Simulation summary

in-plane diffusion of Co in the Σ3 (111)/[1-10] symmetric tilt GB of BCC Nb by r²SCAN (remark: this method missed its lab check; the interface's composition is only metastable; a lower structure of the clean boundary exists) → activation energy for migration of the Co–vacancy pair on Nb sites along [1-10] 1.84 eV, activation energy for migration of the Co–vacancy pair on Nb sites along [11-2] 1.88 eV, migration activation energy Em of interstitial(cy) Co parallel to [1-10] 1.81 eV, migration activation energy Em of interstitial(cy) Co parallel to [11-2] 1.81 eV